At the r2SCAN level, orthorhombic SrCa3Au8Al4 (space group Imm2) shows an average DOS within approximately ±0.4 eV of the Fermi level of 0.385 states/eV per atom and a mixing energy relative to CaAu2Al and SrAu2Al in the P63/mmc structure of 9.709 meV/atom.

According to HSE03+SOC, a Si_Ga center in rhombohedral Ca2Mg3Ga (space group R-3m) (Si doping level: 25%) has an average DOS within approximately ±0.4 eV of the Fermi level of 0.534 states/eV per atom.

According to MS0, a neutral V_Ru center (next to 1 Pt, 5 Ru and 7 Ta) in monoclinic Ta5Ru6Pt (space group C2/m) (supercell of 24 atoms) has an average DOS within approximately ±0.4 eV of the Fermi level of 0.583 states/eV per atom.

At the rVV10 level, P substituting for S (site 1 of 2) in Pt2SSe2Te (space group Cm) (1 in 6) shows an average DOS within approximately ±0.4 eV of the Fermi level of 0.289 states/eV per atom.

At the r2SCAN level, a neutral Mg_Pd center in triclinic Mg10LaPd2 (space group P-1) (supercell of 26 atoms) shows an average DOS within approximately ±0.4 eV of the Fermi level of 0.485 states/eV per atom.

At the HSE06 level, a neutral H_i center in triclinic Ga6Al2N5As3 (space group P1) (supercell of 32 atoms) shows an average DOS within approximately ±0.4 eV of the Fermi level of 0.081 states/eV per atom.

According to HSEsol, cubic Nb3Cu (space group Pm-3n) has an average DOS within approximately ±0.4 eV of the Fermi level of 0.977 states/eV per atom.

According to LDA, hexagonal PdAg15 (space group P-6m2) has an average DOS within approximately ±0.4 eV of the Fermi level of 0.307 states/eV per atom.

At the r2SCAN level, a neutral Te interstitial in Sc5Te2 (space group Cmcm) (28-atom cell) shows an average DOS within approximately ±0.4 eV of the Fermi level of 0.862 states/eV per atom.

At the HSE06 level, a neutral Te_Sc center (next to 1 As, 2 Ge and 3 Te) in triclinic Sc6GeAs2Te3 (space group P-1) (supercell of 36 atoms) shows an average DOS within approximately ±0.4 eV of the Fermi level of 0.296 states/eV per atom.

According to LAK, a neutral Ir_Rh center in tetragonal La2Ir3RhSi4 (space group P-4m2) (supercell of 40 atoms) has an average DOS within approximately ±0.4 eV of the Fermi level of 0.348 states/eV per atom.

At the LDA (VWN) level, Ir substituting for Sn in A15 Mo3Sn (space group Pm-3n) (1 in 8) shows an average DOS within approximately ±0.4 eV of the Fermi level of 0.636 states/eV per atom.

At the HSE06 level, orthorhombic LaPtAl (space group Pnma) shows an average DOS within approximately ±0.4 eV of the Fermi level of 0.384 states/eV per atom.

According to PBEsol, a neutral V_C center (next to 3 Nb and 3 Ti) in rhombohedral Ti2WNb2C5 (space group R3m) (supercell of 40 atoms) has an average DOS within approximately ±0.4 eV of the Fermi level of 0.316 states/eV per atom.

According to BEEF-vdW, a Lu_V center (site 3 of 3) in monoclinic V5S8 (space group C2/m) (substitution level 1/10) has an average DOS within approximately ±0.4 eV of the Fermi level of 0.624 states/eV per atom, a spin polarization ratio near the Fermi energy of 63.69 %, a net spin magnetization integrated over the cell of 15.51 μ_B and a max. atomic spin moment ms of 1.950 μ_B.

At the WC level, Al substituting for Zn (site 1 of 2) in MgTiRh4Zn2 (space group P4/mmm) (1 in 8) shows an average DOS within approximately ±0.4 eV of the Fermi level of 0.379 states/eV per atom.